DFT results

With HSE06 hybrid DFT, we obtain for O interstitial near the amorphous Al2O3/amorphous InGaZnO4 interface (within amorphous InGaZnO4 at 3.0 Å from interface 2, bonding changes from 1 In + 1 O + 1 Zn at charge 0 to 1 Al + 2 In + 1 Zn at charge -2) (remark: one site in one model; includes a wider rearrangement of the stack; not converged with the cell's size; its depth differs with its charge; this method missed its lab check) a transition level above valence band of amorphous InGaZnO4 (0/-2) of 1.46 eV, a transition level below conduction band of amorphous InGaZnO4 (0/-2) of 1.17 eV, a transition level above valence band of amorphous Al2O3 (0/-2) of 1.36 eV and a transition level below conduction band of amorphous Al2O3 (0/-2) of 4.08 eV.

With HSE06-D3(BJ)//r2SCAN+rVV10, we obtain for the ligand transfer F* + BCl3 → Cl* + BFCl2, which hands Cl to a top Mg atom (originally bonded to 5 F; already with 1 Cl in place of as many F) on MgF2 (110) surface (periodic surface cell, 1.58 nm² in area) (remark: not checked against measurements) an adsorption energy before reaction (negative if bound) of -1.10 eV and a reaction energy (from the separated reactants to the adsorbed products, before desorption) of -0.37 eV.

Calculations on C substituting for Ga in luzonite Ga3AlAs4 (P-43m, No. 215) (atomically ordered alloy) with DD-RSH-CAM (remark: this method missed its lab check) yield a highest stable charge of 1 e and a lowest stable charge of -1 e.

With rev-vdW-DF2, we obtain for gaseous Ho(bipy)(hfac)3 (from the crystal with space group P21/c, 8 formula units per primitive cell, an ordered model of a disordered crystal) a dipole moment of 10.51 D, a mean Ho-O bond length of 2.311 Å and a mean Ho-N bond length of 2.504 Å.

Calculations on a loss peak (mostly the O-H stretch of hydrogen-bonded OH bonded to two Hf) in the infrared difference spectrum (after less before, reacting groups only, field normal to the surface, 20 cm-1 line width) of the step O-H* + MoOCl4 → O-MoOCl3* + HCl on hydroxylated (-111) surface of monoclinic HfO2 with 2.3 terminal OH/nm² and 2.3 bridging OH/nm² (computational cell 1.3 nm² in area) with r2SCAN+rVV10 (remark: such values missed their lab check in r2SCAN+rVV10; other bonds also changed, which the equation doesn't show; the product may have lower forms) yield a harmonic wavenumber of 3110 cm-1.

With r2SCAN+rVV10//rev-vdW-DF2, we obtain for the decomposition of adsorbed HCO to adsorbed CH and adsorbed O on silicon-terminated HfSi(210) (indexed with b < c < a) (remark: the same calculation in rev-vdW-DF2 missed its lab check) an activation barrier from the adsorbed reactant of 0.75 eV.

With rev-vdW-DF2, we obtain for the band of the Si-H stretch of SiH bonded to two Cl and N (one mode per cell) at the reacting site after the step N-H* + SiHCl3 → N-SiHCl2* + HCl on (0001) face of beta-Si3N4 carrying 6.0 NH2 sites and 6.0 NH sites per nm² (computational cell 1.5 nm² in area) (remark: such values missed their lab check in r2SCAN+rVV10; the product may have lower forms) a harmonic wavenumber of 2200 cm-1.

Calculations on Hf substituting for Si near the interface between HfO2 and Si(001) (2.7 Å into the Si from interface 2, the lower (001) face of Si against HfO2, at a site bonded to 4 Si) with r2SCAN meta-GGA (remark: one site in one model; not converged with the cell's size) yield an effective correlation energy U (charge 0) of 1.25 eV.

With HSE06 ΔSCF on r2SCAN geometries, we obtain for a Zn atom (neighbours O at 1.97, 1.98 and 2.01 Å; H at 1.78 Å; nearest metal Zn at 3.00 Å; 1.78 Å from the defect) at an O vacancy with one H 2.7 Å away (charge -1; as H on metal; the missing O was bonded to 3 In and 1 Zn; the metals nearest to the vacant site are In at 1.5 Å, In at 2.1 Å, Zn at 2.2 Å, In at 2.4 Å and In at 3.7 Å) in non-crystalline In-Zn oxide of metal composition In:Zn = 2:1 (remark: not checked against measurements; a learned potential made the glass; it may ionize in a larger cell; metals trap two of the electrons, and in HSE06 such forms are almost never as stable as charge +1; without the cell's charged background, about 0.2 eV higher per unit of positive charge) a core-level Zn 2p binding-energy shift (relative to its element's mean in the defect-free film) of 0.24 eV.

With r2SCAN meta-GGA, we obtain for polar orthorhombic (space group No. 29) Hf0.5Zr0.5O2 co-substituted with La (6.25% of cation sites) and Gd (6.25% of cation sites) plus compensating O-site vacancies (3.12% of O sites) (fully relaxed, one Hf14Zr14La2Gd2O62 special quasirandom structure (SQS), single-domain, x_1 along the long axis and x_3 along P, with P referenced to fluorite) (remark: not checked against measurements) a piezoelectric constant d33 of -1.2 pm/V, a piezoelectric constant d31 of -0.9 pm/V, a piezoelectric constant d32 of -2.2 pm/V, a piezoelectric constant d15 of 1.7 pm/V, a piezoelectric constant d24 of 9.0 pm/V and a piezoelectric constant d33,f of a clamped film (along c) of -2.18 pm/V.

Calculations on La substituting for Zr neighboring F substituting for O in monoclinic ZrO2 (charge +1, spin 1/2, on the O site with 3 Zr at a mean 2.09 Å, about C1 symmetry, nucleus: F with 2 Zr at 2.10 to 2.25 Å and 1 La at 2.32 Å, part of the defect, 3.11 Å from the atom with the most spin) with PBEsol on HSE06 geometries (remark: a lower, rearranged state exists) yield a net spin on the atom (in its Voronoi cell) of 0.000 electrons.

Calculations on the reactant complex of the gas-phase protolysis SiF3OH + H2O → SiF2(OH)2 + HF (singlet) with ωB97X-D3(BJ) yield an entropy at 298 K and 1 bar relative to the separated reactants of -109.2 J/(mol K) and a total Hirshfeld charge on the first reactant's atoms of -0.13 e.

With ωB97M-V//r2SCAN+rVV10, we obtain for the reaction Hf* + 4 F* + HNMe2(g) → Hf vacancy + HfF3(NMe2)(g) + HF(g) at a top Hf atom (originally bonded to 6 F) on HfF4(-111) (1.78 nm² cell) (remark: r2SCAN+rVV10 missed its lab check on which materials etch) an overall reaction energy per atom removed of 4.05 eV.

Calculations on In-doped diamond (Fd-3m) with [In] = 2.8×10²¹ cm⁻³ (1.56 at.% on C sites) (periodic dopants in the neutral charge state, lattice vectors of the r2SCAN-relaxed undoped host, spin-orbit effects omitted) with TASK on r2SCAN geometries (remark: not checked against measurements; its carriers are neither clearly free nor bound) yield a shift of the conduction band edge on doping (aligned at the host's cores) of 0.060 eV, a spectral weight kept by the conduction band edge of 88 %, a share of the conduction band edge on In of 3.1 % and a spin splitting of the conduction band edge (minority minus majority) of 0.024 eV.

Calculations on vanadium substituting for Si neighboring a C-on-Si antisite in 4H-SiC (4H polytype, charge -1, spin 1, on the quasi-cubic site of Si and the quasi-cubic site of Si, about C1 symmetry, nucleus: Si with 4 C at 1.85 to 1.91 Å, 3.06 Å from the atom with the most spin) with DD-PBE0 on HSE06 geometries (remark: the isotropic part lacks core polarization) yield an isotropic ²⁹Si hyperfine coupling a of -20.0 MHz and an axial ²⁹Si hyperfine coupling b (A∥ = a + 2b) of -0.78 MHz.

With DD-RSH-CAM, we obtain for Fe substituting for Bi in alpha-Bi2Se3 (remark: spin-orbit coupling matters here, and is left out; less sure for a partly filled d or f shell; this method missed its lab check) a transition level above valence band (0/-1) of 0.17 eV and a transition level below conduction band (0/-1) of 0.57 eV.